r2SCAN predicts that Na5InS4 (C2) has an atomic volume of 25 Å³ per atom. r2SCAN gives CeVB3 (P21/m) an atomic volume of 11 Å³ per atom. HSE06 predicts that Tl2Ca3(CN2)4 (P-3m1) has a calculated band gap Eg of 2.7 eV. r2SCAN predicts that LaZnGa (P63mc) has a heat of formation of -0.6 eV per atom. r2SCAN+U gives ZnFeF4 (Cmmm) a heat of formation of -2.6 eV per atom. r2SCANh gives Rb2ZnSiO4 (I-4) a magnetic moment of 0.0 μ_B/atom. r2SCAN predicts that Sr2CaAs4 (Fdd2) has a calculated band gap Eg of 0.8 eV. r2SCAN predicts that RbLa2AgSe4 (R-3m) has a heat of formation of -1.8 eV per atom.